DFT results

* BaSnP2S6 (P2_1): r²SCAN formation energy -0.9 eV/atom
* NiBe3 intermetallic (Immm): r²SCAN formation energy -0.3 eV/atom
* thallium molybdenum fluoride (Tl3MoF6) (P2_1/c): r2SCAN+U formation energy -2.3 eV/atom
* Mo2SiSe2S4 (P-3m1): r2SCAN+rVV10 formation energy -0.8 eV/atom
* Li2Ga3N3H2 (R3m): HSE formation energy -0.5 eV/atom
* gadolinium titanium tantalum oxide (Gd5Ti2TaO14) (P1): r²SCAN formation energy -3.6 eV/atom
* lithium metaborate (I-42d): HSE formation energy -2.5 eV/atom [measured: LiBO2 (P21/c): formation enthalpy -246.7 kcal/mol (298 K)]
* BiAsTeSeS (R3m): rev-vdW-DF2 formation energy -0.2 eV/atom